Simulation summary

1. HfSiO4 (hafnium silicate) [P21/c], (001) surface, slab thickness = 5.0 Å: DFT-PBE average nearest-neighbor distance ⟨dNN⟩ 1.782 Å, film thickness t from the outermost nuclear positions 3.867 Å, shortest interatomic distance d_min 1.686 Å
2. Al2CuCo(100) [Pmn21], slab thickness = 8.3 Å: DFT-PBEsol average nearest-neighbor distance ⟨dNN⟩ 2.419 Å, film thickness t from the outermost nuclear positions 6.825 Å, shortest interatomic distance d_min 2.347 Å
3. Pt2Se3S, sheet: DFT-PBEsol average nearest-neighbor distance ⟨dNN⟩ 2.444 Å, out-of-plane distance between the outermost atoms 2.672 Å, unit-cell edge length a 7.306 Å, average distance from S to its 3 nearest neighbors 2.382 Å, average distance from Se to its 3 nearest neighbors 2.497 Å
4. CuAgTi4(110) [P4/mmm], slab thickness = 8.2 Å: DFT-PBEsol average nearest-neighbor distance ⟨dNN⟩ 2.650 Å, film thickness t from the outermost nuclear positions 6.028 Å, shortest interatomic distance d_min 2.538 Å
5. InCd(110) [P4/nmm], slab thickness = 6.7 Å: DFT-PBEsol average nearest-neighbor distance ⟨dNN⟩ 3.122 Å, film thickness t from the outermost nuclear positions 4.993 Å, shortest interatomic distance d_min 3.035 Å
6. AlGa2N3(11-20) [P3m1], slab thickness = 9.5 Å: DFT-PBE average nearest-neighbor distance ⟨dNN⟩ 1.892 Å, film thickness t from the outermost nuclear positions 8.123 Å, shortest interatomic distance d_min 1.805 Å
7. SnTiS4 [Cm], sheet, 2 ML: PBE+D3(BJ) average nearest-neighbor distance ⟨dNN⟩ 2.465 Å, out-of-plane distance between the outermost atoms 8.668 Å, average spacing between neighboring layers 5.742 Å
8. ScTlSe2 [R-3m], (11-20) surface, 5.8 Å film: DFT-PBEsol average nearest-neighbor distance ⟨dNN⟩ 2.735 Å, film thickness t from the outermost nuclear positions 4.324 Å, shortest interatomic distance d_min 2.540 Å
9. α-molybdenum disilicide(110) [I4/mmm], slab thickness = 9.0 Å: DFT-PBEsol average nearest-neighbor distance ⟨dNN⟩ 2.536 Å, film thickness t from the outermost nuclear positions 6.754 Å, shortest interatomic distance d_min 2.506 Å
10. Zr2BC(10-10) [R-3m], slab thickness = 4.8 Å: DFT-PBE average nearest-neighbor distance ⟨dNN⟩ 2.162 Å, film thickness t from the outermost nuclear positions 4.158 Å, shortest interatomic distance d_min 1.770 Å
11. MgHgZnTe3 [P3m1], (11-20) surface, 6.7 Å film: DFT-PBEsol average nearest-neighbor distance ⟨dNN⟩ 2.674 Å, film thickness t from the outermost nuclear positions 5.028 Å, shortest interatomic distance d_min 2.575 Å
12. TaTiO4(110) [I41md], slab thickness = 7.1 Å: DFT-PBEsol average nearest-neighbor distance ⟨dNN⟩ 1.901 Å, film thickness t from the outermost nuclear positions 6.694 Å, shortest interatomic distance d_min 1.833 Å
13. HfPtS4 [P2/m], sheet, 2 layers: r2SCAN+D3(BJ) (remark: doubtful: the cells may differ in a second way, such as a distortion that only some of them made, so their differences needn't come from the stated change) average nearest-neighbor distance ⟨dNN⟩ 2.423 Å, out-of-plane distance between the outermost atoms 8.748 Å, average spacing between neighboring layers 5.754 Å
14. NbTiO4(100) [Cmmm], slab thickness = 10.0 Å: DFT-PBE average nearest-neighbor distance ⟨dNN⟩ 1.932 Å, film thickness t from the outermost nuclear positions 9.184 Å, shortest interatomic distance d_min 1.829 Å
15. LiMnAsO4 (lithium manganese arsenate) [I-4], (100) surface, slab thickness = 10.0 Å: DFT-PBE average nearest-neighbor distance ⟨dNN⟩ 1.789 Å, film thickness t from the outermost nuclear positions 9.481 Å, shortest interatomic distance d_min 1.676 Å
16. PNbS4(100) [I-4], slab thickness = 5.6 Å: DFT-PBEsol (remark: doubtful: the cells may differ in a second way, such as a distortion that only some of them made, so their differences needn't come from the stated change) average nearest-neighbor distance ⟨dNN⟩ 2.115 Å, film thickness t from the outermost nuclear positions 5.966 Å, shortest interatomic distance d_min 1.924 Å
17. 2H-CuScO2 [P63/mmc], (11-20) surface, 6.4 Å film: DFT-PBEsol average nearest-neighbor distance ⟨dNN⟩ 1.869 Å, film thickness t from the outermost nuclear positions 4.745 Å, shortest interatomic distance d_min 1.822 Å
18. Fe3Si [Fm-3m], (110) surface, 3.9 Å film: DFT-PBEsol average nearest-neighbor distance ⟨dNN⟩ 2.384 Å, film thickness t from the outermost nuclear positions 2.220 Å, shortest interatomic distance d_min 2.382 Å
19. NiFeB(010) [Ima2], slab thickness = 10.0 Å: DFT-PBEsol average nearest-neighbor distance ⟨dNN⟩ 2.042 Å, film thickness t from the outermost nuclear positions 9.020 Å, shortest interatomic distance d_min 1.914 Å
20. ZnMnCl4 [C2/m], sheet, 2 ML: rVV10 average nearest-neighbor distance ⟨dNN⟩ 2.513 Å, out-of-plane distance between the outermost atoms 8.597 Å, average spacing between neighboring layers 5.794 Å
21. PbTh(11-20) [R-3m], slab thickness = 8.7 Å: DFT (r2SCAN) average nearest-neighbor distance ⟨dNN⟩ 3.348 Å, film thickness t from the outermost nuclear positions 6.928 Å, shortest interatomic distance d_min 3.265 Å
22. rock-salt strontium sulfide(001) [Fm-3m], slab thickness = 11.8 Å: DFT (LDA) average nearest-neighbor distance ⟨dNN⟩ 2.925 Å, film thickness t from the outermost nuclear positions 8.865 Å, shortest interatomic distance d_min 2.904 Å
23. AlIn4P5(100) [I-4], slab thickness = 4.6 Å: DFT-PBE average nearest-neighbor distance ⟨dNN⟩ 2.462 Å, film thickness t from the outermost nuclear positions 3.965 Å, shortest interatomic distance d_min 2.214 Å
24. cubic silicon diphosphide(001), slab thickness = 11.4 Å: DFT-PBEsol average nearest-neighbor distance ⟨dNN⟩ 2.224 Å, film thickness t from the outermost nuclear positions 10.10 Å, shortest interatomic distance d_min 2.163 Å
25. RhNb, (110) film, roughly 8 Å in thickness, outermost Rh sites occupied by Ir: DFT-PBEsol average nearest-neighbor distance ⟨dNN⟩ 2.730 Å, out-of-plane distance between the outermost atoms 6.125 Å, nearest-neighbor distance between a substituted site and the rest of the film 2.693 Å
26. C (carbon) [R-3m], sheet, 2 ML: rev-vdW-DF2 average nearest-neighbor distance ⟨dNN⟩ 1.423 Å, out-of-plane distance between the outermost atoms 3.500 Å, average spacing between neighboring layers 3.500 Å
27. AgTi(100) [P4/nmm], slab thickness = 7.1 Å: DFT (LDA) average nearest-neighbor distance ⟨dNN⟩ 2.696 Å, film thickness t from the outermost nuclear positions 5.647 Å, shortest interatomic distance d_min 2.548 Å
28. InGaSbBi(11-20) [R3m], slab thickness = 6.8 Å: DFT-PBEsol average nearest-neighbor distance ⟨dNN⟩ 2.739 Å, film thickness t from the outermost nuclear positions 5.328 Å, shortest interatomic distance d_min 2.667 Å
29. GaInS2 [R3m], sheet, 3 ML: PBE+D3(BJ) average nearest-neighbor distance ⟨dNN⟩ 2.446 Å, out-of-plane distance between the outermost atoms 20.74 Å, average spacing between neighboring layers 7.901 Å
30. YCu [Pm-3m], (110) surface, 7.3 Å film: DFT-PBEsol average nearest-neighbor distance ⟨dNN⟩ 2.878 Å, film thickness t from the outermost nuclear positions 4.857 Å, shortest interatomic distance d_min 2.787 Å
31. FeTeSe(100) [Pmn21], slab thickness = 3.7 Å: DFT-PBEsol (remark: doubtful) average nearest-neighbor distance ⟨dNN⟩ 2.289 Å, film thickness t from the outermost nuclear positions 2.556 Å, shortest interatomic distance d_min 2.236 Å
32. Bi2AlIn(11-20) [R-3m], slab thickness = 4.3 Å: DFT-PBE average nearest-neighbor distance ⟨dNN⟩ 2.831 Å, film thickness t from the outermost nuclear positions 3.470 Å, shortest interatomic distance d_min 2.827 Å